DFT results

[BEEF-vdW] HfNb2MoC4 (space group C2/m), (010) surface, 7.9 Å film: density of states within about 0.2 eV of the Fermi level = 0.531 states/eV per atom
[HSE06] YCo2Ge2 (space group I4/mmm): calculated band gap = 0.00 eV
[MACE-MPA-0 (machine-learned potential)] monoclinic Sr2SiO4, germanium substituting for oxygen (site 3 of 4), 1 out of 16: substitution energy = 8.26 eV
[r2SCAN+rVV10] ScZn2Ge (space group P4/mmm), neutral antisite zinc on the scandium sublattice, 32-atom simulation cell, with respect to the elemental phases: formation energy = 3.32 eV
[r2SCAN+D3(BJ)] PtCu6 (space group R-3m), (10-11) surface, 10.4 Å film: surface energy = 2.30 J/m²
[rVV10] ordered Zr0.5Ti0.5Se2 (space group P2/m), gadolinium substituting for titanium, 1 out of 4: lattice constant a = 6.065 Å, lattice constant b = 3.789 Å, lattice constant c = 6.556 Å, mean distance from the doped site to its 6 nearest neighbours = 2.857 Å, change in volume per atom = 3.555 %
[HSE06+D3] TeSeO4 (space group Pmc21) (remark: doubtful: two programs disagree under rev-vdW-DF2): mean distance to the nearest neighbour = 1.741 Å, lattice constant b = 4.252 Å, lattice constant c = 8.180 Å, mean distance from Se to its 3 nearest neighbours = 1.722 Å
[r2SCAN] Au3InBiSb (space group Amm2): formation energy = -0.11 eV per atom
[SCAN] MgCd2SSe2 (space group Cmc21): calculated band gap = 1.88 eV
[optB88-vdW] TaTi5In2 (space group I4/mmm): density of states within about 0.4 eV of the Fermi level = 1.328 states/eV per atom
[r2SCAN+D3(BJ)-ATM] Ag2GeSbS4(110) slab (space group Pmn21), 10.3 Å slab: electron affinity = 3.46 eV
[r2SCAN] HfRhAl (space group Pnma), tin substituting for aluminum, 1 out of 8: lattice constant a = 6.368 Å, lattice constant b = 4.296 Å, lattice constant c = 7.507 Å, mean distance from the doped site to its 4 nearest neighbours = 2.653 Å, change in volume per atom = 1.639 %
[HSEsol] RhNiCuZn (space group F-43m), cadmium substituting for copper, 1 out of 8: density of states within about 0.4 eV of the Fermi level = 0.584 states/eV per atom
[MS-PBEl] Nb5V (space group C2/m), molybdenum substituting for niobium (site 3 of 3), 1 out of 20 (remark: doubtful: it includes the strain energy of another functional's geometry): substitution energy = -0.28 eV
[HSE06] Ag4Al7(100) slab (space group C2/m), 9.1 Å slab: density of states within about 0.2 eV of the Fermi level = 0.380 states/eV per atom
[PBEsol+D3(BJ)] AuAsO4(100) slab (space group I-4), 9.0 Å slab: ionization potential = 7.77 eV
[r2SCAN] LaCoC2 (space group Cc), Mn substituting for Co, 1 in 8: substitution energy = 0.39 eV
[HSE06] La4YSe5 (space group I4/mmm), (110) surface, 11.9 Å film: calculated band gap = 0.00 eV
[PBEsol] Zr2InAl (space group I-4m2): density of states within about 0.2 eV of the Fermi level = 0.604 states/eV per atom, mean Fermi velocity = 3.128 10⁵ m/s, shear modulus (Hill average) = 40.83 GPa, Young's modulus (Hill average) = 108.3 GPa, elastic constant C11 = 147.5 GPa, elastic constant C12 = 134.0 GPa
[HISS] Zr2N2Se(10-11) slab (space group P63/mmc), 6.1 Å slab: calculated band gap = 2.07 eV
[vdW-DF-C09] Sc5Pt4Ga(110) slab (space group P4/mmm), 7.0 Å slab: work function = 3.48 eV
[HSE06] ScVO4 (space group Cmcm), niobium substituting for vanadium, 1 out of 6: lattice constant a = 5.710 Å, lattice constant b = 8.524 Å, lattice constant c = 6.534 Å, mean distance from the doped site to its 4 nearest neighbours = 1.835 Å, change in volume per atom = 1.477 %
[r2SCAN] Sn2TiO4 (space group P42/mbc), scandium substituting for tin, 1 out of 8 (remark: doubtful: it includes the strain energy of another functional's geometry): substitution energy = -3.31 eV
[r2SCAN] LiSbS (space group P21/m), Se substituting for S, 1 in 8: substitution energy = 0.26 eV